In the lab, unstrained MgGeP2 (sphalerite, F-43m) shows a band gap of 2.0 eV.
Task: estimate the HSE03 result for MgGeP2 in P-4m2, No. 115 (uniaxial ε_[100] = -1.5%, ε_⊥ = 0).
Answer: theoretical minimum direct band gap 0.870 eV, energy relative to the unstrained structure 2.263 meV/atom and longitudinal stress in uniaxial tension (+) or compression (−) -2.136 GPa